DFT results

optPBE-vdW predicts that a (11-20)-oriented surface of trigonal Co3AgCu2 [P3m1] (7.7 Å thick film) (remark: doubtful: the cells may differ in a second way, such as a distortion that only some of them made, so their differences needn't come from the stated change) has a work function of 4.5 eV.
DFT-r2SCAN gives tetragonal LaPdMnGe2 [I-4m2] a magnetic moment of 0.8 μB/atom.
DFT-HSE06 gives Ge incorporated on the Al sublattice (next to 2 As and 2 P) in tetragonal Al3PAs2 [I-4m2] (1 of 15 replaced) (remark: doubtful: it includes the strain energy of another functional's geometry) a substitution energy of 2.4 eV.
DFT-PBEsol gives triclinic In3Ga2AsNSb3 [P1] a formation energy of -0.1 eV/atom.
DFT-r2SCAN predicts that a (10-10)-oriented surface of hexagonal Nb2CuAl3 [P6_3/mmc] (13.3 Å thick film) has a work function of 4.2 eV.
SOGGA gives a (10-10)-oriented surface of hexagonal AlTiSiN [P6_3mc] (9.8 Å thick film) (remark: doubtful: a label or description may not fit the structure that was computed) a work function of 3.7 eV.
DFT-HSE06 gives Pb substituting for Al in Sc6Al2N [Fm-3m] (1 in 8) (remark: doubtful: it includes the strain energy of another functional's geometry) a substitution energy of -0.1 eV.
DFT-r2SCAN gives a neutral Pt monovacancy in rhombohedral La2PtAl3 [R-3m] (supercell size: 24 atoms, reference: pure elements) a formation energy of 3.0 eV.
DFT-HSE06 gives LaY2In3Se6 [C2/m] a volume of 30 Å³/atom.
DFT-HSE06 predicts that a (1 0 0)-oriented surface of orthorhombic MgCdSSe [Pmn2_1] (4.2 Å thick film) has a calculated band gap of 3.7 eV.
DFT-PBEsol gives a (1 1 0)-oriented surface of tetragonal Ni4Cu [I4/m] (7.8 Å thick film) a magnetic moment of 0.5 μB/atom.
DFT (LDA) predicts that tetragonal AgCdHgBSe4 [I-4] has a volume of 23 Å³/atom.
MACE-MPA-0 (machine-learned potential) gives W incorporated on the Sn sublattice in A15 Mo3Sn [Pm-3n] (1 of 8 replaced) a substitution energy of 0.4 eV.
DFT-HSE06 predicts that monoclinic Ba2RuO2Se2 [C2/m] has a formation energy of -1.8 eV/atom.
DFT-PBEsol predicts that a (0 0 1)-oriented surface of monoclinic Cr2AgS4 [C2/m] (15.8 Å thick film) has a density of states within about 0.2 eV of the Fermi level of 0.393 states/eV per atom, a spin polarisation near the Fermi level of 70.81 % and a largest spin moment on one atom of 2.604 μB.
r²SCAN+D3(BJ) gives monoclinic MgSn3Zn2O6 [Cm] a lattice constant a of 13.99 Å, a lattice constant b of 5.363 Å and a lattice constant c of 5.207 Å.